Calculated properties

formula; case; method; remark; result
a-HfO2 (6.7 OH/nm²); "H2O adsorbed on a full inhibitor layer of 2,2,6,6-tetramethyl-3,5-heptanedione (enol) (bound by Hthd + OH* → C11H19O2* + H2O; 1.7 per nm²), 1.19 nm² cell"; transition-state theory on rev-vdW-DF2//r²SCAN+rVV10; "r2SCAN+rVV10 missed its lab check on layers' densities and losses; one patch of a glass that a learned potential made"; "Arrhenius E_des for intact molecular desorption at 250 °C 0.91 eV; common logarithm of k_des in s⁻¹ for the molecularly adsorbed species leaving intact at 150 °C 6.0; common logarithm of k_des in s⁻¹ for the molecularly adsorbed species leaving intact at 250 °C 8.1; common logarithm of k_des in s⁻¹ for the molecularly adsorbed species leaving intact at 350 °C 9.5; common logarithm of k_des in s⁻¹ for the molecularly adsorbed species leaving intact at 450 °C 10.5"
pristine Pt(111); "MoO2Cl2 adsorbed on a full inhibitor layer of butylphosphonic acid (bound by BuPO3H2 → PC4H10O3* + ½ H2; 4.8 per nm²), less one molecule per cell,, 1.67 nm² cell"; transition-state theory on rev-vdW-DF2//r²SCAN+rVV10; "not checked against measurements; the reference layer relaxed to a lower form; with estimated vibrations"; "Arrhenius E_des for intact molecular desorption at 400 °C 1.38 eV; common logarithm of k_des in s⁻¹ for the molecularly adsorbed species leaving intact at 250 °C 4.1; common logarithm of k_des in s⁻¹ for the molecularly adsorbed species leaving intact at 400 °C 7.1; common logarithm of k_des in s⁻¹ for the molecularly adsorbed species leaving intact at 550 °C 8.9"
pristine Cu(111); dichlorodimethylsilane adsorbed, 0.88 nm² cell; transition-state theory on optB88-vdW//r²SCAN+rVV10; not checked against measurements; "Arrhenius E_des for intact molecular desorption at 250 °C 0.42 eV; common logarithm of k_des in s⁻¹ for the molecularly adsorbed species leaving intact at 150 °C 10.9; common logarithm of k_des in s⁻¹ for the molecularly adsorbed species leaving intact at 250 °C 11.9; common logarithm of k_des in s⁻¹ for the molecularly adsorbed species leaving intact at 350 °C 12.5; common logarithm of k_des in s⁻¹ for the molecularly adsorbed species leaving intact at 450 °C 12.9"
a-SiO2 (4.1 OH/nm²); "MoCl5 adsorbed on a full inhibitor layer of phenol (bound by phenol + OH* → C6H5O* + H2O; 4.1 per nm²), less one molecule per cell,, 1.45 nm² cell"; transition-state theory on r²SCAN+rVV10; "not checked against measurements; one patch of a glass that a learned potential made; the slab has a lower form; with estimated vibrations"; "Arrhenius E_des for intact molecular desorption at 400 °C 0.59 eV; log10(A_des / s⁻¹) for molecular desorption at 400 °C 16.5; common logarithm of k_des in s⁻¹ for the molecularly adsorbed species leaving intact at 250 °C 10.9; common logarithm of k_des in s⁻¹ for the molecularly adsorbed species leaving intact at 400 °C 12.2; common logarithm of k_des in s⁻¹ for the molecularly adsorbed species leaving intact at 550 °C 12.9"
hydroxylated rutile SnO2(110) (4.7 terminal and 4.7 bridging OH per nm²); MoF6 adsorbed, 1.29 nm² cell; transition-state theory on ωB97M-V//r²SCAN+rVV10; "not checked against measurements; includes a surface proton's move; sensitive to the slab's thickness"; "Arrhenius E_des for intact molecular desorption at 250 °C 1.23 eV; common logarithm of k_des in s⁻¹ for the molecularly adsorbed species leaving intact at 150 °C 2.8; common logarithm of k_des in s⁻¹ for the molecularly adsorbed species leaving intact at 250 °C 5.6; common logarithm of k_des in s⁻¹ for the molecularly adsorbed species leaving intact at 350 °C 7.5; common logarithm of k_des in s⁻¹ for the molecularly adsorbed species leaving intact at 450 °C 8.8"
amorphous MoO3 with 4.1 OH per nm² (a model of molybdenum's native oxide); "MoCl5 adsorbed on a full inhibitor layer of bis(dimethylamino)dimethylsilane (bound by SiMe2(NMe2)2 + H* → SiC4H12N* + C2H7N; 2.0 per nm²), less one molecule per cell,, 1.46 nm² cell"; transition-state theory on HSE06-D3(BJ)//r²SCAN+rVV10; "not checked against measurements; it binds more strongly between the inhibitors; one patch of a glass that a learned potential made; rates may be too high at low temperature; with estimated vibrations"; "Arrhenius E_des for intact molecular desorption at 400 °C 1.37 eV; common logarithm of k_des in s⁻¹ for the molecularly adsorbed species leaving intact at 250 °C 4.1; common logarithm of k_des in s⁻¹ for the molecularly adsorbed species leaving intact at 400 °C 7.0; common logarithm of k_des in s⁻¹ for the molecularly adsorbed species leaving intact at 550 °C 8.9"
OH-terminated hexagonal La2O3(0001) at a coverage of 10.0 OH nm⁻²; "MoCl5 adsorbed on a full inhibitor layer of aniline (bound by aniline + OH* → C6H6N* + H2O; 3.3 per nm²), 1.20 nm² cell"; transition-state theory on r²SCAN+rVV10; "not checked against measurements; the adsorbed precursor is ionized, so this holds only at about one per cell; the slab has a lower form; the surface has many forms, and lower ones may exist; with estimated vibrations"; "Arrhenius E_des for intact molecular desorption at 400 °C 0.92 eV; log10(A_des / s⁻¹) for molecular desorption at 400 °C 16.5; common logarithm of k_des in s⁻¹ for the molecularly adsorbed species leaving intact at 250 °C 7.7; common logarithm of k_des in s⁻¹ for the molecularly adsorbed species leaving intact at 400 °C 9.7; common logarithm of k_des in s⁻¹ for the molecularly adsorbed species leaving intact at 550 °C 10.9"
bare c-TaN(100) (distorted); "tetrakis(dimethylamido)hafnium adsorbed on a full inhibitor layer of bis(dimethylamino)dimethylsilane (bound by SiMe2(NMe2)2 → SiC4H12N* + C2H6N*; 1.3 per nm²), less one molecule per cell,, 1.54 nm² cell"; transition-state theory on optB88-vdW//r²SCAN+rVV10; "not checked against measurements; its electronic state is in doubt; the ideal slab's distortion is peculiar to this cell; with estimated vibrations"; "Arrhenius E_des for intact molecular desorption at 250 °C 3.35 eV; common logarithm of k_des in s⁻¹ for the molecularly adsorbed species leaving intact at 150 °C -14.3; common logarithm of k_des in s⁻¹ for the molecularly adsorbed species leaving intact at 250 °C -6.6; common logarithm of k_des in s⁻¹ for the molecularly adsorbed species leaving intact at 350 °C -1.5"